Calculated properties

C in Fd-3m, Bi on C's site, charge +1, no free-carrier scattering, 1e20 defects/cm³ | r2SCAN + T-matrix and Boltzmann transport (remark: this method missed its lab check on dopants that give free carriers) | lattice thermal conductivity κ_L at room temperature for a boundary mean free path of 20 nm 61.4 W m⁻¹ K⁻¹ | lattice thermal conductivity κ_L at room temperature for a boundary mean free path of 100 nm 162 W m⁻¹ K⁻¹ | lattice thermal conductivity κ_L at room temperature for a boundary mean free path of 1000 nm 286 W m⁻¹ K⁻¹
4H-silicon carbide, Fe interstitial (Fe_i), 4H host, orientation-averaged, 1×10²⁰ defects per cm³ in charge state -2, scattering by free electrons and holes omitted | r2SCAN + T-matrix and Boltzmann transport (remark: this method missed its lab check on dopants that give free carriers; the defect's scattering is probably a little low) | LTC at room temperature with the defect modelled as massless and altering only the interatomic force constants 306 W m⁻¹ K⁻¹
cubic gallium arsenide, substitutional Pb on the Ga site (Pb_Ga), defects of charge +1, ignoring scattering from mobile carriers | r2SCAN + T-matrix and Boltzmann transport (remark: this method missed its lab check on dopants that give free carriers; the defect's scattering is probably a little low) | lattice heat conductivity for 1 × 10¹⁷ defects per cubic centimetre at room temperature 42.5 W m⁻¹ K⁻¹ | lattice thermal conductivity at room temperature for a defect concentration of 1 × 10¹⁸ cm⁻³ 41.5 W m⁻¹ K⁻¹ | phononic thermal conductivity at room temperature with 1 × 10¹⁹ defects per cubic centimetre 36.5 W m⁻¹ K⁻¹ | k_ph (300 K, defect conc. 1e20 cm⁻³) 24.0 W m⁻¹ K⁻¹ | lattice thermal conductivity at room temperature for a defect concentration of 1 × 10²¹ cm⁻³ 9.92 W m⁻¹ K⁻¹
β-silicon nitride, substitutional Sb on the Si site (Sb_Si), q = -1, Sb relaxed into a vacancy–Sb_i-like complex, phonon–electron scattering omitted, n_def = 1 × 10^20 cm^-3, directional avg. | HSE06 (partly with r2SCAN force constants) + T-matrix and Boltzmann transport (remark: the same calculation in r2SCAN missed its lab check on dopants that give free carriers; the defect's scattering is probably a little low; this method makes the pure crystal's conductivity far too high) | LTC at room temperature with the defect modelled solely by changes in interatomic force constants 95.3 W m⁻¹ K⁻¹
zinc-blende indium phosphide in F-43m, Ni interstitial (Ni_i), charge-neutral | PBEsol (partly with r2SCAN force constants) + T-matrix and Boltzmann transport (remark: the same calculation in r2SCAN missed its lab check) | lattice heat conductivity for 1 × 10¹⁷ defects per cubic centimetre at room temperature 50.9 W m⁻¹ K⁻¹ | lattice thermal conductivity at room temperature for a defect concentration of 1 × 10¹⁸ cm⁻³ 48.7 W m⁻¹ K⁻¹ | phononic thermal conductivity at room temperature with 1 × 10¹⁹ defects per cubic centimetre 37.0 W m⁻¹ K⁻¹ | k_ph (300 K, defect conc. 1e20 cm⁻³) 19.4 W m⁻¹ K⁻¹ | lattice thermal conductivity at room temperature for a defect concentration of 1 × 10²¹ cm⁻³ 9.43 W m⁻¹ K⁻¹
wurtzite AlN in P63mc, Ru on Al's site, charge +1, no free-carrier scattering, 1e20 defects/cm³, averaged over directions | PBEsol (partly with r2SCAN force constants) + T-matrix and Boltzmann transport (remark: the same calculation in r2SCAN missed its lab check on dopants that give free carriers; the defect's scattering is probably a little low; from a small supercell, whose images affect the defect strongly) | LTC at room temperature with the defect modelled solely by changes in interatomic force constants 188 W m⁻¹ K⁻¹
α-Al2O3 in R-3c, Si on Al's site, charge -1, no free-carrier scattering, 1e20 defects/cm³ | PBEsol (partly with r2SCAN force constants) + T-matrix and Boltzmann transport (remark: the same calculation in r2SCAN missed its lab check on dopants that give free carriers; the defect's scattering is probably a little low; rough, as a distortion around the defect is nearly unstable) | phonon thermal conductivity normal to the c-axis at room temperature 23.0 W m⁻¹ K⁻¹ | κ_L ∥ c at room temperature 23.5 W m⁻¹ K⁻¹
tetragonal rutile tin dioxide, substitutional Sb on the Sn site (Sb_Sn), defect charge +1, concentration 1e20 cm⁻³, carrier-phonon scattering not included | r2SCAN + T-matrix and Boltzmann transport (remark: this method missed its lab check on dopants that give free carriers; the defect's scattering is probably a little low) | phonon thermal conductivity normal to the c-axis at room temperature 39.1 W m⁻¹ K⁻¹ | κ_L ∥ c at room temperature 57.6 W m⁻¹ K⁻¹
wurtzite gallium nitride in P63mc, substitutional Y on the Ga site (Y_Ga), neutral defects, 1 × 10²⁰ cm⁻³, directionally averaged | PBEsol (partly with r2SCAN force constants) + T-matrix and Boltzmann transport (remark: the same calculation in r2SCAN missed its lab check; from a small supercell, whose images affect the defect strongly) | κ_L (300 K, defect mass perturbation only) 202 W m⁻¹ K⁻¹ | LTC at room temperature with the defect modelled solely by changes in interatomic force constants 128 W m⁻¹ K⁻¹
MgO in Fm-3m, As on O's site, charge -1, no free-carrier scattering, 1e20 defects/cm³ | HSE06 (partly with r2SCAN force constants) + T-matrix and Boltzmann transport (remark: the same calculation in r2SCAN missed its lab check on dopants that give free carriers; the defect's scattering is probably a little low) | lattice thermal conductivity κ_L at room temperature for a boundary mean free path of 20 nm 14.3 W m⁻¹ K⁻¹ | lattice thermal conductivity κ_L at room temperature for a boundary mean free path of 100 nm 21.0 W m⁻¹ K⁻¹ | lattice thermal conductivity κ_L at room temperature for a boundary mean free path of 1000 nm 28.2 W m⁻¹ K⁻¹
diamond-cubic Ge in Fd-3m, O on Ge's site, charge -1, 1 unpaired electron, O relaxed off the site, like an interstitial beside a vacancy, no free-carrier scattering, 1e20 defects/cm³ | HSE06 (partly with r2SCAN force constants) + T-matrix and Boltzmann transport (remark: the same calculation in r2SCAN missed its lab check on dopants that give free carriers; leaves out scattering by the defect's spin or reorientation; from a small supercell, whose images affect the defect strongly; rough, as an atom is too loosely held to be harmonic) | κ_L (300 K, defect mass perturbation only) 57.7 W m⁻¹ K⁻¹ | LTC at room temperature with the defect modelled solely by changes in interatomic force constants 24.3 W m⁻¹ K⁻¹
ZnInGaO4 in R3m, W on In's site, ordered model, charge +3, no free-carrier scattering, 1e20 defects/cm³, averaged over directions | PBEsol (partly with r2SCAN force constants) + T-matrix and Boltzmann transport (remark: the same calculation in r2SCAN missed its lab check on dopants that give free carriers; the defect's scattering is probably a little low; the change in the bonds probably reaches beyond the atoms calculated; the real, disordered material conducts heat much less well) | LTC at room temperature with the defect modelled solely by changes in interatomic force constants 15.4 W m⁻¹ K⁻¹
zinc-blende GeSi, substitutional Mn on the Si site (Mn_Si), ordered structure, neutral charge state, 3 unpaired electrons | PBEsol (partly with r2SCAN force constants) + T-matrix and Boltzmann transport (remark: the same calculation in r2SCAN missed its lab check; leaves out scattering by the defect's spin or reorientation; rough, as its electronic state depends on the k-points; the real, disordered material conducts heat much less well) | lattice heat conductivity for 1 × 10¹⁷ defects per cubic centimetre at room temperature 106 W m⁻¹ K⁻¹ | lattice thermal conductivity at room temperature for a defect concentration of 1 × 10¹⁸ cm⁻³ 92.5 W m⁻¹ K⁻¹ | phononic thermal conductivity at room temperature with 1 × 10¹⁹ defects per cubic centimetre 60.1 W m⁻¹ K⁻¹ | k_ph (300 K, defect conc. 1e20 cm⁻³) 25.6 W m⁻¹ K⁻¹
boron nitride in F-43m, substitutional H on the N site (H_N), 1 × 10²⁰ cm⁻³ defects in the +1 charge state, 1 unpaired electron each, excluding scattering by free carriers | HSE06 (partly with r2SCAN force constants) + T-matrix and Boltzmann transport (remark: the same calculation in r2SCAN missed its lab check on dopants that give free carriers; leaves out scattering by the defect's spin or reorientation; from a small supercell, whose images affect the defect strongly) | κ_L (300 K, defect mass perturbation only) 790 W m⁻¹ K⁻¹
β-gallium(III) oxide, substitutional Sb on the Ga site (Sb_Ga), octahedral Ga site, neutral charge state, defect concentration 1 × 10²⁰ cm⁻³, directionally averaged | r2SCAN + T-matrix and Boltzmann transport (remark: this method missed its lab check) | lattice thermal conductivity κ_L at room temperature for a boundary mean free path of 20 nm 5.18 W m⁻¹ K⁻¹ | lattice thermal conductivity κ_L at room temperature for a boundary mean free path of 100 nm 7.75 W m⁻¹ K⁻¹ | lattice thermal conductivity κ_L at room temperature for a boundary mean free path of 1000 nm 11.0 W m⁻¹ K⁻¹
zinc-blende AlAs in F-43m, O on As's site, charge -1, O relaxed off the site, no free-carrier scattering, 1e20 defects/cm³ | HSE06 (partly with r2SCAN force constants) + T-matrix and Boltzmann transport (remark: the same calculation in r2SCAN missed its lab check on dopants that give free carriers; the defect's scattering is probably a little low) | lattice thermal conductivity κ_L at room temperature for a boundary mean free path of 20 nm 6.25 W m⁻¹ K⁻¹ | lattice thermal conductivity κ_L at room temperature for a boundary mean free path of 100 nm 11.8 W m⁻¹ K⁻¹ | lattice thermal conductivity κ_L at room temperature for a boundary mean free path of 1000 nm 19.7 W m⁻¹ K⁻¹
bixbyite In2O3 in Ia-3, Sr on In's site, S6-symmetric In site, charge -1, no free-carrier scattering | HSE06 (partly with r2SCAN force constants) + T-matrix and Boltzmann transport (remark: the same calculation in r2SCAN missed its lab check on dopants that give free carriers; the defect's scattering is probably a little low) | lattice heat conductivity for 1 × 10¹⁷ defects per cubic centimetre at room temperature 12.8 W m⁻¹ K⁻¹ | lattice thermal conductivity at room temperature for a defect concentration of 1 × 10¹⁸ cm⁻³ 12.7 W m⁻¹ K⁻¹ | phononic thermal conductivity at room temperature with 1 × 10¹⁹ defects per cubic centimetre 12.6 W m⁻¹ K⁻¹ | k_ph (300 K, defect conc. 1e20 cm⁻³) 11.8 W m⁻¹ K⁻¹ | lattice thermal conductivity at room temperature for a defect concentration of 1 × 10²¹ cm⁻³ 8.97 W m⁻¹ K⁻¹
monoclinic hafnia, substitutional Si on the Hf site (Si_Hf), q = -2, defect density 1×10²⁰ cm⁻³, without phonon-carrier scattering, orientational average | r2SCAN + T-matrix and Boltzmann transport (remark: this method missed its lab check on dopants that give free carriers; the defect's scattering is probably a little low; the host's anharmonic force constants fit less well than usual) | LTC at room temperature with the defect modelled solely by changes in interatomic force constants 10.2 W m⁻¹ K⁻¹
zinc-blende indium arsenide in F-43m, Li interstitial (Li_i), defects of charge +1, ignoring scattering from mobile carriers | HSE06 (partly with r2SCAN force constants) + T-matrix and Boltzmann transport (remark: the same calculation in r2SCAN missed its lab check on dopants that give free carriers; the defect's scattering is probably a little low) | lattice heat conductivity for 1 × 10¹⁷ defects per cubic centimetre at room temperature 27.3 W m⁻¹ K⁻¹ | lattice thermal conductivity at room temperature for a defect concentration of 1 × 10¹⁸ cm⁻³ 27.2 W m⁻¹ K⁻¹ | phononic thermal conductivity at room temperature with 1 × 10¹⁹ defects per cubic centimetre 26.6 W m⁻¹ K⁻¹ | k_ph (300 K, defect conc. 1e20 cm⁻³) 22.6 W m⁻¹ K⁻¹ | lattice thermal conductivity at room temperature for a defect concentration of 1 × 10²¹ cm⁻³ 13.6 W m⁻¹ K⁻¹